Computed values

- an extra La atom in hydrogenated amorphous silicon carbonitride (SiCN:H) with 39% H, charge +3, Fermi level at mid-gap, mean over cells' lowest sites: r²SCAN (remark: not checked against measurements; the glass is a bond-switching model; the glass settled further in some cells) E_sol vs. bulk La 2.21 eV, solution energy with a gas-phase La atom as reference -1.72 eV
- tantalum nitride (P-6m2), boron in an interstitial position (B_{i}), most stable site, B taken from α-rhombohedral B: RPBE on rescaled r2SCAN geometries (remark: not checked against measurements) dissolution energy neglecting zero-point vibrations 5.02 eV
- molybdenum disilicide (I4/mmm), copper replacing molybdenum (Cu_{Mo}), chemical potentials bounded by the elemental phases or spontaneous vacancy formation, competing compounds not considered: RPBE on r2SCAN geometries (remark: not checked against measurements; may not be converged with the cell's size) solution energy of Cu under Mo-rich conditions, relative to bulk Cu 3.09 eV, solution energy of Cu under Si-rich conditions, relative to bulk Cu 1.71 eV
- interstitial Al in amorphous WN, initial guess: largest voids, structure relaxed, mean across sites: PBEsol on r2SCAN geometries (remark: not checked against measurements; a learned potential made the glass) E_sol vs. bulk Al -0.93 eV
- Ru atom dissolved interstitially in amorphous SiBCN with 8% H content, total cell charge 0, mean over cells of the lowest-energy site: PBEsol on r2SCAN geometries (remark: not checked against measurements; the glass is a bond-switching model; the guest binds to a flaw of the glass in some cells; the glass settled further in some cells) E_sol vs. bulk Ru 0.76 eV, solution energy with a gas-phase Ru atom as reference -7.00 eV
- ZrN (Fm-3m), Cu on Zr's site, rich limits set by the pure elements or spontaneous vacancies, ignoring other compounds: r²SCAN (remark: not checked against measurements) solution energy of Cu under Zr-rich conditions, relative to bulk Cu 3.58 eV, solution energy of Cu under N-rich conditions, relative to bulk Cu 1.36 eV
- Al3Sc (Pm-3m), Ti on Sc's site, rich limits set by the pure elements or spontaneous vacancies, ignoring other compounds: r²SCAN (remark: not checked against measurements) solution energy of Ti under Al-rich conditions, relative to bulk Ti -1.61 eV, solution energy of Ti under Sc-rich conditions, relative to bulk Ti 0.35 eV
- diniobium nitride (P-31m), aluminum replacing niobium (Al_{Nb}): optB86b-vdW on r2SCAN geometries (remark: not checked against measurements) heat of solution of aluminum (references: bulk Al and bulk Nb) 1.30 eV
- Si4O5N2 (amorphous), one Ar atom, deepest energy well in a single cell, centered 3.21 Å from the closest atom of the undisturbed matrix, with a closest contact of 3.22 Å between Ar and O: PBE0-D3(BJ) on r2SCAN+rVV10 geometries (remark: not checked against measurements; a learned potential made the glass) solution energy (relative to the free gas, negative if bound) -0.24 eV
- an extra Mo atom in amorphous NbN, relaxed from the largest voids, mean over sites: PBEsol on r2SCAN geometries (remark: not checked against measurements; a learned potential made the glass; the glass settled further at some sites) E_sol vs. bulk Mo 0.46 eV
- ZrB2 (P6/mmm), H trapped at a vacancy of B, H next to 1 B, including the vacancy's formation, H taken from H2 gas, removed B referred to the pure element: r²SCAN (remark: not checked against measurements) dissolution energy neglecting zero-point vibrations 2.77 eV, ZPE-corrected solution energy 2.83 eV
- organosilicate glass (SiCOH) with CH3/Si = 2/3 (Si27C18O45H54 model), one NO molecule, deepest energy well in a single cell, centered 2.71 Å from the closest atom of the undisturbed matrix, with a closest contact of 2.61 Å between O and H: rev-vdW-DF2 on r2SCAN+rVV10 geometries (remark: not checked against measurements; the glass is a bond-switching model; the search can miss sites where the gas takes an electron or reacts) solution energy (relative to the free gas, negative if bound) -0.26 eV
- interstitial Al in amorphous AlN, charge +3, Fermi level at the gap centre, ⟨lowest-energy site⟩ averaged over the simulation cells: DD-PBE0 on r2SCAN geometries (remark: not checked against measurements; a learned potential made the glass) solution energy with a gas-phase Al atom as reference -3.93 eV
- niobium trialuminide (I4/mmm), fluorine in an interstitial position (F_{i}), F absorbed from F2 gas into its preferred site, coordinated to 2 Al and 1 Nb: RPBE on rescaled r2SCAN geometries (remark: not checked against measurements) dissolution energy neglecting zero-point vibrations -0.21 eV, solution energy including r2SCAN zero-point energy -0.17 eV
- nickel monosilicide (Pnma), molybdenum replacing silicon (Mo_{Si}): r²SCAN (remark: not checked against measurements) heat of solution of molybdenum (references: bulk Mo and bulk Si) 2.89 eV
- interstitial K in amorphous In2O3, charge +1, Fermi level at the gap centre, ⟨lowest-energy site⟩ averaged over the simulation cells: DD-PBE0 on r2SCAN geometries (remark: not checked against measurements; a learned potential made the glass) solution energy with a gas-phase K atom as reference -2.40 eV